DFT results

coherently strained Ir on Nb(100) (coverage of 1 monolayer) was studied in r2SCAN+rVV10, where its Φ equals 4.52 eV, its shortest distance between the first layer and substrate Nb atoms equals 2.61 Å, its mean Bader charge per first-layer atom equals -1.12 e, its magnitude of the topmost atomic layer's Hirshfeld magnetic moment per atom (spin only) equals 0.00 μB and its d-band centre of the outermost atomic layer, referenced to the Fermi energy equals -1.99 eV.
Within B2GP-PLYP-D3(BJ)//ωB97X-D3(BJ), the gas-phase dissociative ionization e⁻ + MeNH2 → CH2NH2⁺ + H + 2 e⁻ (parent molecule: methylamine) (remark: this method's mean absolute error is over its lab check's limit) is found to have an E_th (thermochemical, 0 K) of 10.08 eV.
Within TASK, an In vacancy with added 3 H near the interface of amorphous HfO2 on amorphous In3GaZn2O8 (3.2 Å into the amorphous In3GaZn2O8 from interface 1) (remark: one site in one model; one charge is only metastable; the glass itself may hold the carrier; the same calculation in HSE06 missed its lab check) is found to have a thermodynamic transition level ε(+2/0) relative to the valence band maximum of amorphous In3GaZn2O8 of -0.34 eV.
Within B2GP-PLYP-D3(BJ)//ωB97X-D3(BJ), gaseous Al(iBu)2 (name: diisobutylaluminium) (remark: not checked against measurements) is found to have a vertical ionization energy of 6.55 eV, an electron affinity (vertical) of 0.55 eV, an EA_adiab of 0.99 eV and an anion vertical detachment energy of 1.24 eV.
Within HISS, a Si dangling bond (backed by two N and one O) with added O near the interface of Si4O5N2 on Si(001) (d_int = 1.9 Å (in a-Si4O5N2, from interface #1)) (remark: one site in one model; the site was built around H, so may be tight; a lower structure may be missing; the passivant also bonds to other atoms; not checked against measurements) is found to have a reaction energy ΔE for passivation with a reservoir of O2 molecules (Fermi level in the middle of the silicon band gap, negative when exothermic) of -3.52 eV and a passivation reaction energy (negative if exothermic) from H2O, releasing H2 (Fermi level at mid-gap of Si) of -0.77 eV.
Within rev-vdW-DF2, an adlayer of SiH on Si-terminated Mo5Si3(110) (1.01 nm² cell) is found to have a WF at 12.9 per nm² of 4.38 eV and an average QTAIM (Bader) charge per adsorbate at 12.9 nm⁻² of 0.00 e.
Within PBE0-D3(BJ)//ωB97X-D3(BJ), the gas-phase ion-pair formation e⁻ + tBuNHNH2 → (CH3)3CNNH2⁺ + H⁻ + e⁻ (parent molecule: tert-butylhydrazine) (remark: not checked against measurements) is found to have an E_th (thermochemical, 0 K) of 9.22 eV.
a single gas-phase pair of neutral Mg and Sr atoms (head-on approach along the lowest potential curve found, at the stated c.m. energy) was studied in scalar-relativistic LDA (remark: not checked against measurements), where its r_min(E = 1 eV) equals 2.703 Å, its r_min(E = 3 eV) equals 2.249 Å, its r_min(E = 10 eV) equals 1.697 Å, its r_min(E = 30 eV) equals 1.340 Å, its r_min(E = 100 eV) equals 0.988 Å and its r_min(E = 300 eV) equals 0.715 Å.
Within r2SCAN-D4//ωB97X-D3(BJ), the SiFCl + H⁻ channel of DEA to gaseous SiHFCl (remark: not checked against measurements) is found to have an E_th (thermochemical, 0 K) of 1.43 eV.
A C atom (in a molecule with no bond to the surface; bonded to 2 H, O and C) of intact adsorbed BuOH on a-SiO2 (4.1 OH/nm²) (areal coverage of 0.69 per square nanometer) was studied in PBEsol ΔSCF on r2SCAN+rVV10 geometries (remark: its lab check passed, but had no case like this; one small patch, and a learned potential made the glass; the surface is metastable, as it has a lower form), where its C 1s BE (vs. E_vac of the adsorbate-free surface, one-point calibration to experiment) equals 291.89 eV.
An O atom (of a hydroxyl; neighbours Ga at 1.88 Å (which has 4 O), Zn at 1.99 Å (3 O); H at 0.983 Å; 0.98 Å from the defect) at an O vacancy holding two H (charge +2; as one H on metal and a hydroxyl; the missing O was bonded to 2 In and 2 Zn; nearest metals Zn at 1.8 Å, In at 2.1 Å, In at 2.4 Å, Zn at 3.0 Å and Ga at 3.4 Å) in amorphous In-Ga-Zn oxide (In:Ga:Zn = 1:1:2) was studied in DFT (r2SCAN) (remark: not checked against measurements; a learned potential made the glass; without the cell's charged background, about 0.2 eV higher per unit of positive charge; with the core hole its sign may differ), where its O 1s binding energy shift without final-state effects, relative to the O average in the defect-free film equals 0.70 eV and its O 1s binding energy shift without final-state effects, relative to the same atom in the absence of the defect equals 1.36 eV.
The reaction Si3H8(g) → Si2H5* + SiH3* (dissociative adsorption) at the two atoms of one dimer (bare Si and bare Si) on Si(001)-(2×1):H surface, apart from the reacting sites (A = 2.36 nm² per surface cell) was studied in transition-state theory on r2SCAN+rVV10 (remark: this method missed its lab check on barriers; a lower path may exist), where its log10 r (r in s⁻¹ per free site), from the gas phase at 1 Torr and 400 °C equals 0.2, its log10 r (r in s⁻¹ per free site), from the gas phase at 1 Torr and 600 °C equals 0.4, its log10 r (r in s⁻¹ per free site), from the gas phase at 1 Torr and 800 °C equals 0.5, its log10 r (r in s⁻¹ per free site), from the gas phase at 1 Torr and 1000 °C equals 0.7, its log10 of the rate constant in s⁻¹ from the adsorbed state at 400 °C equals 8.7 and its log10 of the rate constant in s⁻¹ from the adsorbed state at 600 °C equals 9.7.